Relaxed structures from a DFT study of these cases:
- a 2-atom Fe cluster on hydroxylated monoclinic HfO2(-111), with 2.3 terminal OH and 2.3 bridging OH per nm²
- a single Fe adatom on hydroxylated monoclinic HfO2(-111), with 2.3 terminal OH and 2.3 bridging OH per nm²
- a 3-atom Fe cluster on hydroxylated monoclinic HfO2(-111), with 2.3 terminal OH and 2.3 bridging OH per nm²
- a 4-atom Fe cluster on hydroxylated monoclinic HfO2(-111), with 2.3 terminal OH and 2.3 bridging OH per nm²
- a 5-atom Fe cluster on hydroxylated monoclinic HfO2(-111), with 2.3 terminal OH and 2.3 bridging OH per nm²
- a 6-atom Fe cluster on hydroxylated monoclinic HfO2(-111), with 2.3 terminal OH and 2.3 bridging OH per nm²

They can include metastable forms and reference structures, such as a clean host or a free molecule. Learned potentials proposed many of the starting structures, and made any amorphous part.

A slab (Fe4H12Hf36O78, net moment 10 μB), relaxed in r2SCAN+rVV10 with the first 45 atoms held:
130
Lattice="11.8704 0 0 -4.9449 11.0328 0 0 0 29.8" pbc="T T F"
H 5.752 0.768 2.002
H 0.146 4.445 2.002
H 6.412 8.123 2.002
O 6.536 0.736 2.554
O 0.931 4.414 2.554
O 7.197 8.091 2.554
H 7.313 2.318 2.788
H 1.708 5.995 2.788
H -3.897 9.673 2.788
O 7.826 3.063 3.194
O 2.221 6.74 3.194
O -3.384 10.418 3.194
O 10.59 0.437 3.717
O 4.985 4.115 3.717
O -0.62 7.792 3.717
O 4.18 0.523 3.891
O -1.425 4.201 3.891
O 4.84 7.878 3.891
O 1.743 1.993 4.308
Hf 9.5 2.306 4.263
O 8.008 5.67 4.308
Hf 3.895 5.984 4.263
O 2.403 9.348 4.308
Hf -1.71 9.662 4.263
Hf 6.26 0.164 4.484
O 8.253 0.694 4.527
Hf 3.756 2.563 4.467
Hf 0.655 3.842 4.484
O 2.648 4.372 4.527
Hf -1.849 6.241 4.467
Hf 6.92 7.519 4.484
O -2.957 8.05 4.527
Hf 4.416 9.918 4.467
Hf 0.508 0.409 4.787
Hf 6.773 4.087 4.787
Hf 1.168 7.764 4.787
O 5.818 2.115 5.187
O 0.212 5.793 5.187
O 6.478 9.47 5.187
O -0.556 2.245 5.378
O 5.71 5.923 5.378
O 0.105 9.6 5.378
O 8.502 3.201 5.728
O 2.897 6.879 5.728
O -2.708 10.556 5.728
O 3.688 2.771 6.43
O -1.886 6.457 6.443
O 4.368 10.149 6.426
O 6.611 0.16 6.786
O 1.023 3.847 6.814
O 7.283 7.506 6.792
O 0.196 0.298 6.934
O 6.47 3.987 6.949
O 0.868 7.642 6.956
Hf 5.473 1.986 7.302
Hf -0.099 5.655 7.303
Hf 6.154 9.336 7.289
Hf -0.271 2.29 7.537
O 4.872 7.778 7.545
Hf 0.392 9.639 7.548
O 4.217 0.392 7.587
O -1.382 4.096 7.574
Hf 5.989 5.971 7.578
O 9.632 1.694 7.695
Hf 8.511 3.514 7.747
O 4.017 5.361 7.711
Hf 2.917 7.184 7.743
O -1.576 9.013 7.702
Hf -2.698 10.835 7.75
Hf 8.359 0.133 7.965
Hf 2.782 3.775 8.032
Hf -2.851 7.464 7.994
O 1.735 1.774 8.345
O 2.432 9.181 8.321
O 8.038 5.486 8.352
O 7.239 1.97 8.507
O -3.982 9.304 8.508
O 1.642 5.632 8.6
O 4.495 2.903 8.84
O 5.191 10.344 8.842
O -1.054 6.594 8.898
O -0.28 2.627 9.588
O 6.021 6.362 9.579
O 0.391 9.895 9.588
O 8.851 3.545 9.904
O 3.244 7.296 9.867
O -2.387 10.862 9.907
O 8.026 0.033 10.074
O 2.39 3.607 10.126
O -3.161 7.365 10.095
Hf 1.448 1.67 10.464
Hf 7.705 5.41 10.482
Hf 2.157 9.065 10.464
Hf 7.598 1.992 10.738
O 5.624 1.337 10.814
O 6.505 3.799 10.777
Hf 2.078 5.672 10.779
Hf -1.084 6.897 10.846
O 6.239 8.792 10.816
Hf -3.633 9.285 10.812
Hf 5.147 10.614 10.796
O 0.225 0.114 10.944
Hf 4.502 3.162 10.898
O 0.928 7.472 10.93
Hf -1.253 3.498 11.079
O 0.11 5.104 11.113
O 4.161 5.2 11.07
Hf 4.944 7.23 11.128
Hf -0.601 10.778 11.083
O -1.53 8.903 11.44
O 9.611 1.61 11.452
O -2.339 5.347 11.547
O 3.911 9.142 11.572
O 3.144 1.474 11.672
O 0.384 2.609 12.14
O 6.653 6.379 12.117
O 1.095 9.974 12.135
H 0.964 3.246 12.603
O 3.221 6.698 12.557
H 7.172 7.099 12.55
O -3.886 8.731 12.75
H 1.561 10.624 12.676
O 7.278 2.091 12.851
Fe 3.854 4.727 13.048
H 2.81 7.345 13.14
Fe 3.417 2.446 13.305
H -3.085 8.704 13.28
H 8.062 1.985 13.398
Fe 5.607 2.944 13.525
Fe 3.978 3.704 15.096

A slab (Fe4H12Hf36O78, net moment 10 μB), relaxed in r2SCAN+rVV10 with the first 45 atoms held:
130
Lattice="11.8704 0 0 -4.9449 11.0328 0 0 0 29.8" pbc="T T F"
H 5.752 0.768 2.002
H 0.146 4.445 2.002
H 6.412 8.123 2.002
O 6.536 0.736 2.554
O 0.931 4.414 2.554
O 7.197 8.091 2.554
H 7.313 2.318 2.788
H 1.708 5.995 2.788
H -3.897 9.673 2.788
O 7.826 3.063 3.194
O 2.221 6.74 3.194
O -3.384 10.418 3.194
O 10.59 0.437 3.717
O 4.985 4.115 3.717
O -0.62 7.792 3.717
O 4.18 0.523 3.891
O -1.425 4.201 3.891
O 4.84 7.878 3.891
O 1.743 1.993 4.308
Hf 9.5 2.306 4.263
O 8.008 5.67 4.308
Hf 3.895 5.984 4.263
O 2.403 9.348 4.308
Hf -1.71 9.662 4.263
Hf 6.26 0.164 4.484
O 8.253 0.694 4.527
Hf 3.756 2.563 4.467
Hf 0.655 3.842 4.484
O 2.648 4.372 4.527
Hf -1.849 6.241 4.467
Hf 6.92 7.519 4.484
O -2.957 8.05 4.527
Hf 4.416 9.918 4.467
Hf 0.508 0.409 4.787
Hf 6.773 4.087 4.787
Hf 1.168 7.764 4.787
O 5.818 2.115 5.187
O 0.212 5.793 5.187
O 6.478 9.47 5.187
O -0.556 2.245 5.378
O 5.71 5.923 5.378
O 0.105 9.6 5.378
O 8.502 3.201 5.728
O 2.897 6.879 5.728
O -2.708 10.556 5.728
O 3.71 2.781 6.435
O -1.907 6.438 6.434
O 4.356 10.13 6.436
O 6.622 0.156 6.794
O 1.006 3.829 6.799
O 7.269 7.506 6.782
O 0.201 0.301 6.941
O 6.465 3.972 6.942
O 0.869 7.654 6.942
Hf 5.495 1.979 7.298
Hf -0.12 5.655 7.304
Hf 6.149 9.335 7.29
Hf 5.993 5.957 7.538
Hf 0.396 9.637 7.544
O 4.228 0.412 7.593
Hf -0.273 2.277 7.576
O -1.382 4.088 7.63
O 4.881 7.766 7.612
O 9.614 1.683 7.688
O 4.018 5.35 7.684
O -1.575 9.037 7.681
Hf -2.696 10.849 7.74
Hf 8.509 3.498 7.755
Hf 2.907 7.167 7.751
Hf 8.358 0.125 8.005
Hf 2.75 3.788 7.989
Hf -2.847 7.479 7.979
O 1.8 1.794 8.325
O 8.015 5.481 8.345
O 2.433 9.147 8.358
O 7.227 1.959 8.54
O 1.628 5.628 8.522
O -3.976 9.316 8.49
O 5.202 10.346 8.845
O 4.533 2.959 8.871
O -1.056 6.679 8.851
O -0.258 2.468 9.597
O 5.956 6.203 9.58
O 0.403 9.951 9.576
O 8.806 3.557 9.911
O 3.2 7.19 9.92
O -2.394 10.87 9.905
O -3.183 7.364 10.049
O 2.408 3.656 10.099
O 3.081 11.023 10.111
Hf 1.475 1.646 10.465
Hf 7.687 5.365 10.489
Hf 2.148 9.044 10.495
O 6.26 8.71 10.739
Hf 7.62 1.981 10.843
Hf 4.47 3.208 10.826
O -0.019 5.094 10.798
Hf 1.967 5.611 10.795
Hf -1.095 6.949 10.825
Hf -3.615 9.269 10.804
Hf 5.164 10.517 10.806
O 5.637 1.417 10.919
O 0.26 0.052 11.03
O 6.47 3.787 10.967
O 0.91 7.478 10.95
Hf -0.593 10.835 11.047
Hf -1.31 3.48 11.1
Hf 4.991 7.132 11.056
O 9.694 1.454 11.412
O 4.01 5.234 11.445
O -1.535 8.956 11.416
O 3.268 1.634 11.561
O -2.424 5.515 11.574
O 3.923 8.992 11.58
O 0.509 2.619 12.093
O 6.661 6.377 12.108
O 1.088 10.03 12.118
H 7.188 7.136 12.491
H 1.648 10.687 12.569
O 7.984 8.618 12.717
H 0.266 2.056 12.847
O 1.665 5.274 12.845
O 7.588 1.458 12.898
Fe 9.363 2.478 13.209
Fe 9.578 4.781 13.334
H -3.102 8.547 13.269
Fe -0.049 4.361 13.421
H 2.458 5.219 13.384
H 6.887 1.787 13.467
Fe -1.492 3.532 15.034

A slab (Fe4H12Hf36O78, net moment 12 μB), relaxed in r2SCAN+rVV10 with the first 45 atoms held:
130
Lattice="11.8704 0 0 -4.9449 11.0328 0 0 0 29.8" pbc="T T F"
H 5.752 0.768 2.002
H 0.146 4.445 2.002
H 6.412 8.123 2.002
O 6.536 0.736 2.554
O 0.931 4.414 2.554
O 7.197 8.091 2.554
H 7.313 2.318 2.788
H 1.708 5.995 2.788
H -3.897 9.673 2.788
O 7.826 3.063 3.194
O 2.221 6.74 3.194
O -3.384 10.418 3.194
O 10.59 0.437 3.717
O 4.985 4.115 3.717
O -0.62 7.792 3.717
O 4.18 0.523 3.891
O -1.425 4.201 3.891
O 4.84 7.878 3.891
O 1.743 1.993 4.308
Hf 9.5 2.306 4.263
O 8.008 5.67 4.308
Hf 3.895 5.984 4.263
O 2.403 9.348 4.308
Hf -1.71 9.662 4.263
Hf 6.26 0.164 4.484
O 8.253 0.694 4.527
Hf 3.756 2.563 4.467
Hf 0.655 3.842 4.484
O 2.648 4.372 4.527
Hf -1.849 6.241 4.467
Hf 6.92 7.519 4.484
O -2.957 8.05 4.527
Hf 4.416 9.918 4.467
Hf 0.508 0.409 4.787
Hf 6.773 4.087 4.787
Hf 1.168 7.764 4.787
O 5.818 2.115 5.187
O 0.212 5.793 5.187
O 6.478 9.47 5.187
O -0.556 2.245 5.378
O 5.71 5.923 5.378
O 0.105 9.6 5.378
O 8.502 3.201 5.728
O 2.897 6.879 5.728
O -2.708 10.556 5.728
O 3.716 2.77 6.43
O -1.896 6.468 6.434
O 4.351 10.135 6.433
O 6.629 0.153 6.806
O 1.013 3.849 6.792
O 7.275 7.509 6.796
O 6.473 3.972 6.949
O 0.862 7.651 6.938
O 0.2 0.303 6.951
Hf 5.511 1.964 7.286
Hf -0.122 5.663 7.292
Hf 6.131 9.352 7.321
Hf 5.998 5.96 7.549
Hf 0.391 9.641 7.544
O 4.226 0.411 7.585
Hf -0.273 2.291 7.578
O -1.394 4.101 7.556
O 4.877 7.75 7.568
O 9.631 1.685 7.73
O 4.018 5.347 7.698
Hf 2.918 7.18 7.735
O -1.58 9.037 7.688
Hf -2.701 10.862 7.749
Hf 8.524 3.506 7.751
Hf 8.401 0.087 8.041
Hf 2.76 3.775 7.964
Hf -2.853 7.482 7.982
O 1.781 1.81 8.324
O 8.037 5.494 8.335
O 2.404 9.14 8.351
O 7.24 1.955 8.542
O 1.622 5.642 8.539
O -3.967 9.311 8.512
O 4.542 2.931 8.852
O -1.066 6.657 8.868
O 5.143 10.248 8.865
O -0.23 2.693 9.573
O 5.987 6.232 9.587
O 0.371 9.925 9.595
O 8.813 3.606 9.918
O 3.229 7.213 9.887
O -2.352 10.884 9.9
O 2.455 3.691 10.064
O -3.187 7.363 10.099
O 3.025 10.976 10.158
Hf 1.444 1.733 10.488
Hf 7.76 5.375 10.479
Hf 2.127 9.038 10.484
O 0.236 0.124 10.697
Hf 7.603 1.989 10.718
Hf 1.992 5.639 10.688
Hf -3.62 9.338 10.744
Hf 4.49 3.211 10.797
Hf -1.119 6.908 10.829
O 6.284 8.702 10.834
O 5.636 1.406 10.934
O 6.471 3.81 10.885
O 0.021 5.123 10.873
O 0.912 7.456 10.99
Hf 5.174 10.563 10.983
O 9.667 1.596 11.114
Hf 5.011 7.132 11.078
Hf -0.614 10.836 11.06
Hf -1.244 3.504 11.165
O 3.999 5.255 11.451
O -1.595 8.932 11.451
O 3.265 1.671 11.558
O -2.348 5.394 11.59
O 3.812 8.855 11.7
O 0.515 2.693 12.07
O 6.666 6.283 12.141
O 1.044 9.989 12.145
H 1.26 3.979 12.639
H 7.141 6.886 12.726
H 1.608 10.594 12.651
O 7.766 2.127 12.791
O 1.744 4.865 12.776
O -3.905 9.507 12.835
Fe 9.512 1.154 13.159
H 2.605 4.682 13.171
H 7.197 2.588 13.409
H -3.122 9.426 13.388
Fe 6.38 10.59 13.431
Fe 4.277 9.741 13.451
Fe -0.346 2.023 13.7

A slab (Fe4H12Hf36O78, net moment 10 μB), relaxed in PBEsol with the first 45 atoms held:
130
Lattice="11.8704 0 0 -4.9449 11.0328 0 0 0 29.8" pbc="T T F"
H 5.752 0.768 2.002
H 0.146 4.445 2.002
H 6.412 8.123 2.002
O 6.536 0.736 2.554
O 0.931 4.414 2.554
O 7.197 8.091 2.554
H 7.313 2.318 2.788
H 1.708 5.995 2.788
H -3.897 9.673 2.788
O 7.826 3.063 3.194
O 2.221 6.74 3.194
O -3.384 10.418 3.194
O 10.59 0.437 3.717
O 4.985 4.115 3.717
O -0.62 7.792 3.717
O 4.18 0.523 3.891
O -1.425 4.201 3.891
O 4.84 7.878 3.891
O 1.743 1.993 4.308
Hf 9.5 2.306 4.263
O 8.008 5.67 4.308
Hf 3.895 5.984 4.263
O 2.403 9.348 4.308
Hf -1.71 9.662 4.263
Hf 6.26 0.164 4.484
O 8.253 0.694 4.527
Hf 3.756 2.563 4.467
Hf 0.655 3.842 4.484
O 2.648 4.372 4.527
Hf -1.849 6.241 4.467
Hf 6.92 7.519 4.484
O -2.957 8.05 4.527
Hf 4.416 9.918 4.467
Hf 0.508 0.409 4.787
Hf 6.773 4.087 4.787
Hf 1.168 7.764 4.787
O 5.818 2.115 5.187
O 0.212 5.793 5.187
O 6.478 9.47 5.187
O -0.556 2.245 5.378
O 5.71 5.923 5.378
O 0.105 9.6 5.378
O 8.502 3.201 5.728
O 2.897 6.879 5.728
O -2.708 10.556 5.728
O 3.711 2.8 6.432
O -1.915 6.461 6.427
O 4.38 10.135 6.433
O 6.62 0.172 6.796
O 1.009 3.835 6.792
O 7.288 7.515 6.808
O 6.467 3.973 6.936
O 0.209 0.293 6.95
O 0.863 7.661 6.951
Hf 5.481 1.983 7.285
Hf -0.134 5.665 7.305
Hf 6.168 9.317 7.282
O 4.207 0.422 7.534
Hf -0.265 2.288 7.547
O -1.395 4.068 7.547
Hf 5.997 5.969 7.545
O 4.88 7.765 7.561
Hf 0.387 9.653 7.583
O 9.627 1.666 7.715
Hf 8.516 3.501 7.738
O 4.031 5.363 7.706
O -1.579 9.043 7.739
Hf -2.692 10.864 7.75
Hf 2.899 7.182 7.753
Hf 8.366 0.102 7.972
Hf 2.752 3.811 7.985
Hf -2.815 7.448 8.035
O 1.768 1.826 8.328
O 2.434 9.168 8.329
O 7.996 5.458 8.351
O 7.225 1.962 8.54
O 1.637 5.629 8.508
O -3.973 9.314 8.558
O -1.138 6.544 8.84
O 4.529 2.966 8.864
O 5.192 10.248 8.865
O -0.273 2.582 9.578
O 5.99 6.304 9.597
O 0.434 10.084 9.582
O 8.837 3.538 9.889
O 3.262 7.212 9.902
O -2.375 10.978 9.891
O 8.063 0.019 10.067
O 2.422 3.697 10.1
O -3.235 7.296 10.137
Hf 1.498 1.704 10.463
Hf 7.738 5.363 10.49
Hf 2.118 9.089 10.472
O 0.902 7.487 10.645
Hf 7.591 1.967 10.691
Hf -3.583 9.362 10.718
O 0.201 0.151 10.818
Hf 4.479 3.234 10.821
O 0.011 5.029 10.825
Hf 1.979 5.673 10.75
Hf 5.158 10.572 10.803
O 5.617 1.453 10.896
Hf -1.094 6.897 10.925
O 6.502 3.786 10.952
Hf -1.252 3.454 11.085
Hf 5.007 7.163 11.083
O 6.347 8.79 11.099
O -1.517 8.934 11.056
Hf -0.606 10.857 11.177
O 9.613 1.569 11.459
O 3.997 5.278 11.466
O 3.934 9.026 11.537
O 3.257 1.726 11.589
O 9.405 5.131 11.741
O 0.41 2.615 12.143
O 6.642 6.276 12.145
O 1.183 10.075 12.083
H 6.866 0.263 12.607
H 0.903 3.288 12.653
H 7.262 6.842 12.664
O -3.053 10.04 12.653
O 7.366 1.171 12.754
O 1.601 5.744 12.846
H 8.268 0.986 13.079
Fe -1.745 8.588 13.139
Fe -2.031 6.286 13.213
H -3.583 10.612 13.229
H 2.396 5.745 13.407
Fe 0.029 6.852 13.434
Fe 0.336 9.1 13.458

A slab (Fe4H12Hf36O78, net moment 12 μB), relaxed in rev-vdW-DF2 with the first 45 atoms held:
130
Lattice="11.8704 0 0 -4.9449 11.0328 0 0 0 29.8" pbc="T T F"
H 5.752 0.768 2.002
H 0.146 4.445 2.002
H 6.412 8.123 2.002
O 6.536 0.736 2.554
O 0.931 4.414 2.554
O 7.197 8.091 2.554
H 7.313 2.318 2.788
H 1.708 5.995 2.788
H -3.897 9.673 2.788
O 7.826 3.063 3.194
O 2.221 6.74 3.194
O -3.384 10.418 3.194
O 10.59 0.437 3.717
O 4.985 4.115 3.717
O -0.62 7.792 3.717
O 4.18 0.523 3.891
O -1.425 4.201 3.891
O 4.84 7.878 3.891
O 1.743 1.993 4.308
Hf 9.5 2.306 4.263
O 8.008 5.67 4.308
Hf 3.895 5.984 4.263
O 2.403 9.348 4.308
Hf -1.71 9.662 4.263
Hf 6.26 0.164 4.484
O 8.253 0.694 4.527
Hf 3.756 2.563 4.467
Hf 0.655 3.842 4.484
O 2.648 4.372 4.527
Hf -1.849 6.241 4.467
Hf 6.92 7.519 4.484
O -2.957 8.05 4.527
Hf 4.416 9.918 4.467
Hf 0.508 0.409 4.787
Hf 6.773 4.087 4.787
Hf 1.168 7.764 4.787
O 5.818 2.115 5.187
O 0.212 5.793 5.187
O 6.478 9.47 5.187
O -0.556 2.245 5.378
O 5.71 5.923 5.378
O 0.105 9.6 5.378
O 8.502 3.201 5.728
O 2.897 6.879 5.728
O -2.708 10.556 5.728
O 3.704 2.791 6.446
O -1.917 6.461 6.448
O 4.374 10.136 6.446
O 6.62 0.158 6.808
O 1.015 3.837 6.804
O 7.294 7.513 6.825
O 0.207 0.29 6.967
O 6.466 3.974 6.953
O 0.862 7.657 6.968
Hf 5.491 1.983 7.309
Hf -0.134 5.67 7.331
Hf 6.164 9.324 7.306
O 4.21 0.42 7.584
Hf -0.262 2.288 7.566
O -1.396 4.074 7.588
Hf 6.002 5.965 7.57
O 4.88 7.763 7.589
Hf 0.386 9.647 7.609
O 9.636 1.662 7.727
O 4.029 5.355 7.709
O -1.585 9.036 7.746
Hf 8.508 3.486 7.765
Hf 2.902 7.169 7.761
Hf -2.695 10.855 7.766
Hf 8.362 0.108 8.006
Hf 2.753 3.799 8.012
Hf -2.817 7.44 8.072
O 1.773 1.815 8.361
O 8.007 5.454 8.389
O 2.443 9.156 8.356
O 7.226 1.952 8.552
O 1.631 5.628 8.553
O -3.978 9.307 8.592
O 4.537 2.976 8.898
O -1.108 6.574 8.9
O 5.191 10.251 8.906
O -0.262 2.596 9.609
O 5.984 6.284 9.636
O 0.423 10.02 9.632
O 8.831 3.521 9.948
O 3.261 7.199 9.931
O -2.367 10.961 9.941
O 8.051 0.002 10.117
O 2.425 3.687 10.145
O -3.23 7.294 10.198
Hf 1.492 1.702 10.514
Hf 7.736 5.345 10.539
Hf 2.144 9.053 10.483
O 0.202 0.142 10.849
Hf 7.593 1.932 10.84
Hf 1.987 5.657 10.813
O 0.902 7.489 10.794
Hf -3.598 9.346 10.782
O 5.598 1.411 10.878
Hf 4.486 3.22 10.871
O 0.019 5.029 10.892
Hf 5.149 10.567 10.862
O 6.495 3.773 11.018
Hf -1.105 6.867 11.003
Hf -1.257 3.44 11.121
Hf 5.007 7.146 11.142
O 6.33 8.77 11.117
O -1.512 8.931 11.178
Hf -0.63 10.869 11.205
O 9.669 1.553 11.485
O 4.002 5.262 11.527
O 3.919 8.998 11.609
O 3.247 1.71 11.66
O 9.442 5.199 11.757
O 0.412 2.607 12.203
O 6.652 6.265 12.211
O 1.22 10.064 12.182
H 1.742 10.892 12.527
H 0.911 3.25 12.744
O 7.339 1.268 12.788
H 7.248 6.808 12.777
O -3.244 9.866 12.782
O 1.629 5.726 12.92
Fe -1.756 8.535 13.217
H 8.156 1.22 13.312
H -3.788 10.397 13.384
H 2.42 5.726 13.486
Fe 0.053 6.874 13.505
Fe -2.068 6.21 13.554
Fe 0.288 9.204 13.822

A slab (Fe4H12Hf36O78, net moment 10 μB), relaxed in PBEsol with the first 45 atoms held:
130
Lattice="11.8704 0 0 -4.9449 11.0328 0 0 0 29.8" pbc="T T F"
H 5.752 0.768 2.002
H 0.146 4.445 2.002
H 6.412 8.123 2.002
O 6.536 0.736 2.554
O 0.931 4.414 2.554
O 7.197 8.091 2.554
H 7.313 2.318 2.788
H 1.708 5.995 2.788
H -3.897 9.673 2.788
O 7.826 3.063 3.194
O 2.221 6.74 3.194
O -3.384 10.418 3.194
O 10.59 0.437 3.717
O 4.985 4.115 3.717
O -0.62 7.792 3.717
O 4.18 0.523 3.891
O -1.425 4.201 3.891
O 4.84 7.878 3.891
O 1.743 1.993 4.308
Hf 9.5 2.306 4.263
O 8.008 5.67 4.308
Hf 3.895 5.984 4.263
O 2.403 9.348 4.308
Hf -1.71 9.662 4.263
Hf 6.26 0.164 4.484
O 8.253 0.694 4.527
Hf 3.756 2.563 4.467
Hf 0.655 3.842 4.484
O 2.648 4.372 4.527
Hf -1.849 6.241 4.467
Hf 6.92 7.519 4.484
O -2.957 8.05 4.527
Hf 4.416 9.918 4.467
Hf 0.508 0.409 4.787
Hf 6.773 4.087 4.787
Hf 1.168 7.764 4.787
O 5.818 2.115 5.187
O 0.212 5.793 5.187
O 6.478 9.47 5.187
O -0.556 2.245 5.378
O 5.71 5.923 5.378
O 0.105 9.6 5.378
O 8.502 3.201 5.728
O 2.897 6.879 5.728
O -2.708 10.556 5.728
O 3.689 2.775 6.429
O -1.884 6.46 6.441
O 4.368 10.154 6.427
O 6.611 0.161 6.787
O 1.024 3.849 6.815
O 7.282 7.511 6.791
O 0.199 0.299 6.932
O 6.473 3.988 6.946
O 0.871 7.643 6.953
Hf 5.473 1.982 7.295
Hf -0.1 5.652 7.296
Hf 6.151 9.334 7.283
Hf -0.268 2.294 7.536
O 4.868 7.778 7.537
Hf 0.395 9.643 7.547
O 4.214 0.392 7.58
O -1.385 4.096 7.565
Hf 5.992 5.976 7.577
O 9.634 1.696 7.702
Hf 8.505 3.514 7.749
O 4.019 5.365 7.715
Hf 2.913 7.184 7.743
O -1.576 9.017 7.705
Hf -2.702 10.835 7.75
Hf 8.36 0.138 7.971
Hf 2.785 3.781 8.034
Hf -2.85 7.468 7.993
O 1.73 1.775 8.347
O 2.43 9.182 8.324
O 8.034 5.49 8.351
O 7.239 1.967 8.506
O -3.984 9.304 8.509
O 1.643 5.633 8.599
O 4.495 2.902 8.832
O 5.19 10.343 8.839
O -1.051 6.596 8.89
O -0.281 2.636 9.586
O 6.014 6.368 9.577
O 0.39 9.902 9.586
O 8.852 3.546 9.904
O 3.244 7.292 9.867
O -2.39 10.864 9.906
O 8.03 0.035 10.078
O 2.396 3.612 10.126
O -3.155 7.37 10.085
Hf 1.445 1.67 10.464
Hf 7.703 5.415 10.481
Hf 2.156 9.065 10.463
Hf 7.603 1.999 10.74
O 5.626 1.337 10.809
O 6.505 3.803 10.761
Hf 2.08 5.679 10.77
Hf -1.085 6.898 10.836
O 6.238 8.801 10.826
Hf -3.632 9.288 10.799
Hf 5.143 10.611 10.793
O 0.221 0.114 10.947
Hf 4.504 3.151 10.887
O 0.927 7.477 10.933
Hf -1.247 3.503 11.081
O 0.117 5.115 11.13
O 4.17 5.196 11.074
Hf 4.95 7.226 11.137
Hf -0.6 10.779 11.085
O -1.534 8.905 11.445
O 9.608 1.618 11.456
O -2.332 5.353 11.534
O 3.91 9.134 11.571
O 3.141 1.469 11.673
O 0.384 2.611 12.132
O 6.674 6.405 12.1
O 1.097 9.984 12.133
O 3.198 6.667 12.544
H 7.208 7.171 12.502
H 1 3.229 12.603
H 1.566 10.681 12.633
O 7.983 8.649 12.721
O 7.242 2.06 12.848
Fe 3.889 4.709 13.001
H 2.77 7.315 13.131
H -3.058 8.592 13.224
Fe 3.443 2.457 13.272
H 8.04 2.002 13.401
Fe 5.588 2.959 13.479
Fe 4.043 3.726 15.018

A slab (Fe4H12Hf36O78, net moment 10 μB), relaxed in rev-vdW-DF2 with the first 45 atoms held:
130
Lattice="11.8704 0 0 -4.9449 11.0328 0 0 0 29.8" pbc="T T F"
H 5.752 0.768 2.002
H 0.146 4.445 2.002
H 6.412 8.123 2.002
O 6.536 0.736 2.554
O 0.931 4.414 2.554
O 7.197 8.091 2.554
H 7.313 2.318 2.788
H 1.708 5.995 2.788
H -3.897 9.673 2.788
O 7.826 3.063 3.194
O 2.221 6.74 3.194
O -3.384 10.418 3.194
O 10.59 0.437 3.717
O 4.985 4.115 3.717
O -0.62 7.792 3.717
O 4.18 0.523 3.891
O -1.425 4.201 3.891
O 4.84 7.878 3.891
O 1.743 1.993 4.308
Hf 9.5 2.306 4.263
O 8.008 5.67 4.308
Hf 3.895 5.984 4.263
O 2.403 9.348 4.308
Hf -1.71 9.662 4.263
Hf 6.26 0.164 4.484
O 8.253 0.694 4.527
Hf 3.756 2.563 4.467
Hf 0.655 3.842 4.484
O 2.648 4.372 4.527
Hf -1.849 6.241 4.467
Hf 6.92 7.519 4.484
O -2.957 8.05 4.527
Hf 4.416 9.918 4.467
Hf 0.508 0.409 4.787
Hf 6.773 4.087 4.787
Hf 1.168 7.764 4.787
O 5.818 2.115 5.187
O 0.212 5.793 5.187
O 6.478 9.47 5.187
O -0.556 2.245 5.378
O 5.71 5.923 5.378
O 0.105 9.6 5.378
O 8.502 3.201 5.728
O 2.897 6.879 5.728
O -2.708 10.556 5.728
O 3.684 2.773 6.445
O 4.364 10.15 6.441
O -1.89 6.458 6.457
O 6.615 0.16 6.802
O 1.028 3.848 6.831
O 7.287 7.506 6.807
O 0.197 0.296 6.95
O 6.469 3.983 6.966
O 0.868 7.638 6.973
Hf 5.473 1.986 7.318
Hf -0.101 5.654 7.319
Hf 6.154 9.336 7.304
O 4.213 0.391 7.605
Hf -0.268 2.29 7.562
O -1.386 4.094 7.592
Hf 5.991 5.971 7.606
O 4.868 7.776 7.564
Hf 0.394 9.639 7.572
O 9.633 1.689 7.714
O 4.016 5.355 7.733
O -1.576 9.008 7.72
Hf 8.504 3.506 7.768
Hf 2.912 7.178 7.762
Hf -2.704 10.828 7.769
Hf 8.358 0.128 7.999
Hf -2.853 7.459 8.027
Hf 2.782 3.768 8.066
O 1.734 1.77 8.38
O 8.036 5.482 8.384
O 2.431 9.176 8.354
O 7.233 1.962 8.544
O -3.988 9.298 8.544
O 1.637 5.625 8.639
O 4.497 2.892 8.88
O -1.053 6.585 8.935
O 5.195 10.338 8.879
O -0.286 2.623 9.629
O 6.011 6.355 9.619
O 0.384 9.893 9.626
O 8.856 3.538 9.942
O 3.25 7.289 9.905
O -2.384 10.854 9.944
O 8.026 0.026 10.121
O -3.161 7.36 10.14
O 2.392 3.602 10.18
Hf 1.448 1.659 10.513
Hf 7.703 5.402 10.529
Hf 2.157 9.059 10.51
Hf 7.601 1.988 10.8
O 6.499 3.793 10.82
Hf 2.076 5.668 10.824
Hf 5.144 10.603 10.847
O 5.624 1.327 10.873
Hf -1.089 6.887 10.897
O 6.238 8.78 10.868
Hf -3.632 9.278 10.873
O 0.222 0.106 11.004
Hf 4.497 3.142 10.951
O 0.923 7.47 10.976
Hf -1.252 3.487 11.143
O 4.164 5.188 11.14
Hf -0.603 10.765 11.146
O 0.114 5.098 11.182
Hf 4.943 7.216 11.197
O 9.609 1.601 11.52
O -1.534 8.891 11.513
O -2.344 5.337 11.614
O 3.908 9.131 11.642
O 3.138 1.456 11.741
O 0.385 2.593 12.204
O 6.661 6.37 12.178
O 1.1 9.963 12.204
O 3.181 6.672 12.617
H 7.187 7.104 12.615
H 0.986 3.206 12.696
H 1.576 10.628 12.736
O -3.897 8.712 12.82
O 7.265 2.076 12.921
Fe 3.868 4.701 13.11
H 2.754 7.321 13.203
Fe 3.442 2.428 13.377
H -3.091 8.683 13.361
H 8.056 1.994 13.48
Fe 5.593 2.962 13.59
Fe 4.028 3.716 15.144
